MnP-type NiSi [Pnma], Zn migration by the vacancy mechanism, path: the lowest for long-range travel along one line, on Ni's site, paired with a vacancy of Ni
functional: RPBE
remark: a rival form or path lies close; not checked against measurements
migration volume (positive if pressure raises the barrier): 9.5 Å³
slope of the migration barrier with tensile biaxial strain in the (001) plane: 80 meV/%
slope of the migration barrier with tensile strain under uniaxial stress along [100]: -59 meV/%

anatase TiO₂ [#141], vacancy-assisted diffusion of substitutional Si on Ti sites, path: the lowest for long-range travel along one line, charge -4
functional: hybrid DFT (HSE06)
remark: a rival form or path lies close; not checked against measurements
migration volume (positive if pressure raises the barrier): 3.6 Å³
slope of the migration barrier with tensile biaxial strain in the (001) plane: 184 meV/%
slope of the migration barrier with tensile strain under uniaxial stress along [100] (minimum over orientations): 60 meV/%
slope of the migration barrier with tensile strain under uniaxial stress along [100] (maximum over orientations): 86 meV/%

bromellite (BeO), vacancy-assisted diffusion of substitutional C on O sites, path: the lowest for long-range travel within one plane, charge 0
functional: DFT (r2SCAN)
remark: a rival form or path lies close; not checked against measurements
migration volume (positive if pressure raises the barrier): 4.1 Å³
slope of the migration barrier with tensile biaxial strain in the (001) plane: -112 meV/%
slope of the migration barrier with tensile strain under uniaxial stress along [100] (minimum over orientations): -66 meV/%
slope of the migration barrier with tensile strain under uniaxial stress along [100] (maximum over orientations): -11 meV/%

monoclinic HfO₂ [#14], vacancy-assisted diffusion of substitutional S on O sites, path: the lowest for long-range travel within one plane, charge 0
functional: DFT (PBEsol)
remark: a rival form or path lies close; not checked against measurements
migration volume (positive if pressure raises the barrier): 2.9 Å³
slope of the migration barrier with tensile biaxial strain in the (001) plane: -74 meV/%
slope of the migration barrier with tensile strain under uniaxial stress along [100]: -35 meV/%